Computed values

solid Sn(C5H10NO2)4 (C5H10NO2 has SMILES CCN(CC)C(=O)[O-]) (C2/c phase, molecular solid, 2 formula units in each primitive cell) was studied in rev-vdW-DF2, where its ⟨Sn–O⟩ equals 2.218 Å, its shortest non-bonded O...C distance between molecules equals 3.00 Å, its shortest H···H contact between neighboring molecules equals 2.18 Å and its shortest non-bonded O...H distance between molecules equals 2.55 Å.